First-principles data

At the r2SCAN + SOC level, CoPtO2 [R-3m] (remark: not checked against measurements) shows a ballistic-limit conductance per cross-sectional area, current crossing the (0001) plane of 0.00839 ×10¹⁵ S/m², a ballistic-limit conductance per cross-sectional area, current crossing the (10-10) plane of 0.403 ×10¹⁵ S/m², a ballistic-limit conductance per cross-sectional area, current crossing the (11-20) plane of 0.441 ×10¹⁵ S/m², a ballistic-limit conductance per cross-sectional area, current crossing the (10-11) plane of 0.399 ×10¹⁵ S/m² and a ballistic conductance per area, mean over all planes of 0.333 ×10¹⁵ S/m².
According to DFT-HSE06, YPtGe2 [Immm] (r2SCAN structure, axes a < b < c) has a ballistic-limit conductance per cross-sectional area, current crossing the (111) plane of 0.322 ×10¹⁵ S/m².